Calculated properties

substitutional silver on an tungsten site in a-WN, mean across local environments, one per site; RPBE on r2SCAN geometries (remark: not checked against measurements; a learned potential made the glass; only 2 sites gave a value; sites were chosen for an easy hop of the host's atom); barrier to jump into a neighbouring W vacancy 0.08 eV
Ag on W's site in amorphous WSi2, mean over sites; PBEsol on r2SCAN geometries (remark: not checked against measurements; a learned potential made the glass; other atoms move most in some hops; some hops end in hardly any well; sites were chosen for an easy hop of the host's atom); barrier to jump into a neighbouring W vacancy 0.71 eV